| Formula | Symmetry | Case | Method | Highest zone-center phonon frequency of the computed cell [cm^-1] |
|---|---|---|---|---|
| MnSe4SnTl2 | I-42m, #121 | in the unit cell of Tl2MnSnTe4 | DFT (r2SCAN) | 232.8 |
| Cl5FPb2 | I4mm, #107 | - | PET-MAD-S 1.6 (machine-learned potential) | 351.9 |